With r²SCAN+rVV10, we obtain for MoF6 adsorbed on a full inhibitor layer of acetylacetone (enol) (bound by Hacac → C5H7O2* + ½ H2; 2.7 per nm²) on clean W(110) surface (1.48 nm² surface unit cell) (remark: it binds more strongly between the inhibitors; the adsorbed precursor is ionized, so this holds only at about one per cell) a shortest F–H distance between the molecule and an inhibitor (F in the molecule, H in the inhibitor) of 2.14 Å, a h(Mo) of the precursor above the uppermost heavy atom of the unperturbed layer of 2.3 Å and a net Bader charge on the adsorbed molecule of -0.78 e.